* delafossite PdCoO2, Be on the Co site, 1 out of 7: GGA-PBEsol substitutional energy -2.47 eV
* CsLi2BiBr6 (No. 148), Na on the Li site, 1 out of 6: SOGGA (remark: doubtful: it includes the strain energy of another functional's geometry) substitutional energy 0.06 eV
* Sn5Ge2Si5 (No. 1), Ga on the Sn site (site 1 of 5), 1 out of 10: LDA (remark: doubtful: it includes the strain energy of another functional's geometry) substitutional energy -0.18 eV
* IrGe4 (P3121), Pt substituting for Ir, 1 in 6: optB88-vdW (remark: doubtful: it includes the strain energy of another functional's geometry) substitutional energy -0.11 eV
* Hf3SSe3Te2 (No. 156), Sb on the S site, 1 out of 4: r2SCAN+D3(BJ) substitutional energy 3.14 eV
* Mn2CoAl (No. 216), Ag on the Mn site (next to 4 Co and 4 Mn), 1 out of 16: r2SCAN+rVV10 (remark: doubtful: the run may have ended in a false, metastable or unconverged electronic or spin state) substitutional energy 1.37 eV
* IrPtSn4 (No. 123), Cu on the Ir site, 1 out of 4: LDA (remark: doubtful: it includes the strain energy of another functional's geometry) substitutional energy 1.39 eV
* NbMo3Se7Te (P1), Al substituting for Mo (next to 5 Se and 1 Te), 1 in 6: PET-OMAD-S (machine-learned potential) (remark: doubtful: it includes the strain energy of another functional's geometry) substitutional energy 2.22 eV
* L12 TiPd3, Co on the Pd site, 1 out of 24: LDA (remark: doubtful: it includes the strain energy of another functional's geometry) substitutional energy 0.46 eV
* In5AlP4Sb2 (P1), Ge substituting for P (site 2 of 4), 1 in 8: GGA-PBEsol substitutional energy 1.13 eV
* Hf4S3Se4Te (P3m1), Lu substituting for Hf (site 2 of 4), 1 in 12: GGA-PBEsol (remark: doubtful: it includes the strain energy of another functional's geometry) substitutional energy 0.10 eV
* Na2GaI3 (Immm), Br substituting for I (site 2 of 2), 1 in 27: GGA-PBEsol substitutional energy -0.36 eV
* Cr23C6 (No. 225), Mn on the Cr site (3-fold site), 1 out of 23: GGA-PBEsol substitutional energy -0.09 eV
* chalcopyrite CuInSe2, Pt on the Cu site, 1 out of 8: GGA-PBEsol (remark: doubtful: it includes the strain energy of another functional's geometry) substitutional energy 1.45 eV
* La2RuNi3 (R-3m), Y substituting for La, 1 in 8: r2SCAN-L (remark: doubtful: it includes the strain energy of another functional's geometry) substitutional energy -0.15 eV
* NbVO5 (No. 62), Hf on the Nb site, 1 out of 4: SCAN+rVV10 (remark: doubtful: it includes the strain energy of another functional's geometry) substitutional energy 0.06 eV